DFT results

compound & symmetry & system & theory & remark & result \\
\hline
CaZn₂Ga & R3̄m, no. 166 & with the lattice vectors of CaCu₂Ga & AM05 & - & N(E) within ~0.2 eV of E_F 0.447 states/eV per atom; avg. Fermi velocity v_F 6.728 10⁵ m/s \\
Ca2CoNi3 & C2/m & +1.2% uniaxial strain along [010] & HSE12 & - & N(E) within ~0.4 eV of E_F 0.239 states/eV per atom; DOS spin polarization near E_F -2.26 %; largest local spin magnetic moment μ_spin 1.874 μ_B \\
Co₃Cu₂ & R3̄m, no. 166 & - & MACE-MPA-0 (machine-learned potential) & - & bulk modulus B 164 GPa \\
Mg₃Y₄Co₂ & P2/m, no. 10 & [100] axis strained uniaxially by +0.75% & DFT-PBEsol & - & cell volume per atom 23.1 Å³ per atom \\
Be₃Zn₃S₄Te₂ & P3m1, no. 156 & -1.5% (0001) biaxial strain & DFT-r2SCAN & - & cell volume per atom 19.3 Å³ per atom \\
Pb₂HgSn₃S₆ & C2/m, no. 12 & - & DFT-HSE06 & doubtful & electron effective mass 0.17 m_0 \\
CaH₂Se₂ & P3̄m1, no. 164 & - & r2SCAN+rVV10 & - & C33 22.39 GPa; C44 10.55 GPa; ν_VRH 0.296 \\
Ti₃VO₈ & Immm, no. 71 & +0.75% (100) biaxial strain & DFT-PBEsol & - & N(E) within ~0.4 eV of E_F 0.312 states/eV per atom; DOS spin polarization near E_F 77.94 %; largest local spin magnetic moment μ_spin 0.827 μ_B; energy relative to the unstrained structure 1.137 meV per atom; mean in-plane normal stress in the tension-positive convention 2.741 GPa \\